Crystal & System & Method & Remark & Result \\
\hline
thermal ALD of RuSi on Ru/Si-terminated CsCl-type RuSi(110) from Ru(tmm)(CO)3, then SiH4 & doses: 10 Pa for 2 s then 100 Pa for 10 s, with 5 s purges, tmm: trimethylenemethane & a mean-field microkinetic model on r2SCAN+rVV10//rev-vdW-DF2 (worse than guessing on published processes) & this model missed its lab check; the model has no sink for the precursor's carbon, so any that stays limits growth; no growth of RuSi, with solid SiC favoured; that may be false, as this functional puts deposition too far uphill & net Ru growth per cycle (100 °C) 0.00 atoms/nm²; net Si growth per cycle (100 °C) 0.00 atoms/nm² \\
thermal ALD of Ru on Ru(0001) from Ru(EtCp)(dmpd), then O3, then H2 & doses: 10 Pa for 2 s then 100 Pa for 10 s then 100 Pa for 10 s, with 5 s purges, dmpd: 2,4-dimethylpentadienyl & a mean-field microkinetic model on rev-vdW-DF2 (worse than guessing on published processes) & this model missed its lab check; the model has no sink for the precursor's carbon, so any that stays limits growth; no growth of Ru, with solid RuO2 favoured; that may be false, as this functional puts deposition too far uphill & net Ru growth per cycle (100 °C) 0.00 atoms/nm² \\